According to r²SCAN shifted to the HSE06 gap, lead cadmium oxide (PbCd6O8) (space group Fm-3m) has a direct optical absorption coefficient α at λ = 589 nm of 0.19 per μm and an ideal solar cell efficiency for a 0.5 μm thick absorber with direct absorption only of 7.2 %.
According to r²SCAN+rVV10, SnCdAg2SeS3 (space group Cm) has an average Bader volume of Ag of 22.5 Å³, an average Bader volume of Cd of 20.9 Å³, an average Bader volume of Sn of 19.4 Å³, an average Bader volume of Se of 31.9 Å³ and an average Bader volume of S of 27.4 Å³.
According to r2SCAN, calcium indium oxide (Ca7In3O2) (space group Cmmm) has an electric field gradient (EFG) V_zz at oxygen nuclei of 1.01 ×10²¹ V/m², a η of the EFG at O of 0.11, a magnitude of the O quadrupole coupling constant of 0.624 MHz and a highest O NQR frequency of 0.187 MHz.
At the r2SCAN level, potassium lead vanadium oxide (KPbVO5) (space group C2/c) shows an E_hull of 22 meV per atom, an atomization energy per atom of 4.75 eV/atom, a ρ_calc of 5.16 g/cm^3 and a formation energy per atom including spin-orbit coupling of -1.904 eV/atom.